Calculated properties

Formula  Symmetry  System  Method  Result
MnCrGa2  Fm-3m, No. 225  (110) facet, 8.2 Å thick film  DFT-LDA  work function φ 5.0 eV
AgTiGe  P-62m, No. 189  (10-10) facet, 17.5 Å thick film  GGA-PBE  mean nearest-neighbour (NN) spacing 2.618 Å; height difference between the highest and lowest nuclei in the film 15.78 Å; minimum atomic pair distance r_min 2.520 Å
rhombohedral aluminum carbide  R-3m, No. 166  Ge substitutional on Al (GeAl) (site 1 of 2), sublattice concentration 1/16  GGA-PBEsol  a-axis length 3.341 Å; c lattice constant 24.95 Å; average distance from the dopant site to its 4 nearest neighbors 1.997 Å; relative change in volume per atom 0.036 %
Ti4Nb2C3N3  Pm, No. 6  W substitutional on Ti (WTi) (site 4 of 4), 25% W-doped  GGA-PBE  N(E) within ~0.4 eV of E_F 0.368 states/eV per atom
PtNiGe2  P2_1/m, No. 11  (010) facet, 7.2 Å thick film  MACE-MPA-0 (machine-learned potential)  surface energy σ 1.1 J/m2
RuNi3  Pmmn  -  GGA-PBEsol  N(E) within ~0.2 eV of E_F 1.810 states/eV per atom
24H-cadmium iodide  -  sheet, 3 layers thick  r2SCAN+D3(BJ)  electron band mass 0.49 m_0
Al5GaN6  P31m, No. 157  -  DFT-LDA  calculated band-gap energy 3.9 eV